formula & case & theory & remark & HOMO energy referenced to vacuum at the atom-bearing face [eV] & LUMO energy relative to the vacuum level on the atom's side [eV] \\
\hline
lone tin atom on a free-standing one-layer GaS membrane with one missing S atom in the top face & at its adsorption site for approach from above, sheet supercell of 63 atoms & HSE06+rVV10 on r2SCAN+rVV10 geometries & - & -5.92 & -4.66 \\
one Nb atom on free-standing monolayer 1H-WS2 with a vacancy of one W and three of its S neighbours (cut from the upper face) & where it lands from above, in a periodic sheet of 77 atoms & HSE06+rVV10 on r2SCAN+rVV10 geometries & - & -5.73 & -5.06 \\
1T-PtS$_2$ monolayer, free-standing, with one top-side S point vacancy and one Ir atom & at its adsorption site for approach from above, sheet supercell of 47 atoms & HSE06+rVV10 on r2SCAN+rVV10 geometries & - & -6.82 & -4.65 \\
isolated Cu atom on suspended single-layer h-BN with a V_B defect whose 3 nearest-neighbour atoms are replaced by O & adsorption configuration, supercell of 71 atoms excluding the adatom & r2SCAN+rVV10 & - & -3.68 & -2.15 \\
single Na atom on freestanding 1H-phase WSe$_2$ monolayer with both Se atoms removed from each of two neighbouring columns & adsorption configuration, supercell of 77 atoms excluding the adatom & HSE06+rVV10 on r2SCAN+rVV10 geometries & - & -4.91 & -4.01 \\
isolated Pd atom on a suspended pristine 1T-PtSe$_2$ monolayer & adsorption configuration, supercell of 48 atoms excluding the adatom & r2SCAN+rVV10 & - & -5.31 & -4.43 \\
lone Pd adatom on a suspended h-BN sheet, one layer thick, with one SW defect & at its adsorption site for approach from above, sheet supercell of 72 atoms & r2SCAN+rVV10 & the atom heals the defect & -4.76 & -2.57 \\
single Cr atom on freestanding 1H-phase WS$_2$ monolayer with both S atoms removed from each of two neighbouring columns & adsorption configuration, supercell of 77 atoms excluding the adatom & r2SCAN+rVV10 & - & -5.45 & -4.61 \\
single Li atom on suspended h-BN monolayer with a tetravacancy centred on one N whose 6 edge atoms are each terminated by one H & adsorption configuration, supercell of 74 atoms excluding the adatom & r2SCAN+rVV10 & - & -3.01 & -1.83 \\
one Mo atom on free-standing monolayer GaS with one S vacancy in the upper face & where it lands from above, in a periodic sheet of 63 atoms & HSE06+rVV10 on r2SCAN+rVV10 geometries & - & -6.00 & -4.32 \\
single Mn atom on freestanding 1H-phase WSe$_2$ monolayer with both Se atoms removed from each of two neighbouring columns & adsorption configuration, supercell of 77 atoms excluding the adatom & HSE06+rVV10 on r2SCAN+rVV10 geometries & - & -5.18 & -4.19 \\
one Pb atom on a free-standing 1H-WSe$_2$ sheet with an isolated W vacancy & at its adsorption site for approach from above, sheet supercell of 80 atoms & r2SCAN+rVV10 & - & -4.74 & -4.31 \\